crystal; symmetry; case; theory; remark; result; experiment
BaCu4P2; C2/m; (110) surface, 7.6 Å film; DFT (r2SCAN); -; electronic density of states near the Fermi level (within about 0.2 eV) 0.277 states/eV per atom; -
rhombohedral Pt4Ag; R-3m; -; vdW-DF-C09; -; electronic density of states near the Fermi level (within about 0.2 eV) 1.392 states/eV per atom; -
monoclinic TaMo10; C2/m; (100)-oriented surface, thickness t = 16.8 Å; v2-sregTM; -; electronic density of states near the Fermi level (within about 0.2 eV) 0.695 states/eV per atom; -
CaNi4Sn2; I4/mcm; (101) surface, 8.1 Å film; DFT (PBEsol); -; electronic density of states near the Fermi level (within about 0.2 eV) 0.729 states/eV per atom; -
tetragonal TbRh2Ge2; I4/mmm; -; MVS; -; "electronic density of states near the Fermi level (within about 0.2 eV) 0.532 states/eV per atom; electron spin polarization in an energy window around EF -5.62 %; maximum spin magnetic moment on a single atom 5.923 μB"; ordered moment 9.4 μB (for Tb)
hexagonal Hf3IrAl3Si2; P-62m; (10-10)-oriented surface, thickness t = 11.3 Å; DFT (PBEsol); -; electronic density of states near the Fermi level (within about 0.2 eV) 0.566 states/eV per atom; -
cubic Rb2NbCl6; Fm-3m; -; rMS-RPBEl; -; electronic density of states near the Fermi level (within about 0.2 eV) 1.232 states/eV per atom; -
tetragonal Ir4CoAl5; P4/mmm; (110)-oriented surface, thickness t = 4.2 Å; DFT (PBEsol); -; "electronic density of states near the Fermi level (within about 0.2 eV) 0.865 states/eV per atom; electron spin polarization in an energy window around EF -31.81 %; maximum spin magnetic moment on a single atom 1.146 μB"; -
Fe4CoSi; P4/mmm; (101) surface, 10.6 Å film; DFT (PBEsol); -; "electronic density of states near the Fermi level (within about 0.2 eV) 0.708 states/eV per atom; electron spin polarization in an energy window around EF -21.18 %; maximum spin magnetic moment on a single atom 2.950 μB"; -
cubic MgNi2Sb; Fm-3m; (110)-oriented surface, thickness t = 8.6 Å; DFT (LDA); doubtful; electronic density of states near the Fermi level (within about 0.2 eV) 0.514 states/eV per atom; -
orthorhombic LaPdGe2; Cmcm; -; r²SCAN+D3(BJ); -; electronic density of states near the Fermi level (within about 0.2 eV) 0.359 states/eV per atom; -
cubic RhO2; Pa-3; (110)-oriented surface, thickness t = 6.8 Å; DFT (PBEsol); -; electronic density of states near the Fermi level (within about 0.2 eV) 0.663 states/eV per atom; -
tetragonal W2IrRh; I4/mmm; -; hybrid DFT (HSE06); -; "electronic density of states near the Fermi level (within about 0.2 eV) 0.314 states/eV per atom; avg. Fermi velocity vF 9.568 10⁵ m/s"; -
PdAu4Ag4; I4/mmm; (001) surface, 8.0 Å film; DFT (r2SCAN); doubtful: the k-mesh, or the interpolation on it, may be too coarse; electronic density of states near the Fermi level (within about 0.2 eV) 0.295 states/eV per atom; -
Ru3Ir2NiAl2; -; (110) film, approximately 8 Å thick, indexed in the unit cell of the ordered structure; vdW-DF-cx; -; electronic density of states near the Fermi level (within about 0.2 eV) 1.040 states/eV per atom; -
MgSc3Ru2; P4/mmm; (110) surface, 4.5 Å film; optPBE-vdW; doubtful; electronic density of states near the Fermi level (within about 0.2 eV) 0.733 states/eV per atom; -
tetragonal RuPt3; P4/mmm; -; DFT (r2SCAN); doubtful; electronic density of states near the Fermi level (within about 0.2 eV) 1.084 states/eV per atom; -
ZrTiNb2N4; P3m1; (11-20) surface, 4.5 Å film; DFT (PBEsol); -; electronic density of states near the Fermi level (within about 0.2 eV) 0.712 states/eV per atom; -
tetragonal Ca3ZrPd4; P4/mmm; -; HISS; -; electronic density of states near the Fermi level (within about 0.2 eV) 0.410 states/eV per atom; -
Mg4ZnGa; -; (110) film, about 12 Å thick, with indium in place of the outermost gallium; hybrid DFT (HSE06); doubtful; electronic density of states near the Fermi level (within about 0.2 eV) 0.361 states/eV per atom; -
L21 TiCo2Al; -; (110)-oriented surface, thickness t = 6.1 Å; DFT (PBEsol); -; "electronic density of states near the Fermi level (within about 0.2 eV) 0.741 states/eV per atom; maximum spin magnetic moment on a single atom 0.000 μB"; -
monoclinic IrInO4; P2/c; (001)-oriented surface, thickness t = 7.9 Å; SCAN+rVV10; -; electronic density of states near the Fermi level (within about 0.2 eV) 0.535 states/eV per atom; -
tetragonal ZrCo2Ni4; I4/mmm; (101)-oriented surface, thickness t = 11.0 Å; DFT (PBEsol); -; "electronic density of states near the Fermi level (within about 0.2 eV) 1.211 states/eV per atom; electron spin polarization in an energy window around EF -48.78 %; maximum spin magnetic moment on a single atom 1.674 μB"; -
CoPt4Ni; P4/mmm; (110) surface, 5.7 Å film; AM05; -; "electronic density of states near the Fermi level (within about 0.2 eV) 1.623 states/eV per atom; electron spin polarization in an energy window around EF -29.29 %; maximum spin magnetic moment on a single atom 2.034 μB"; -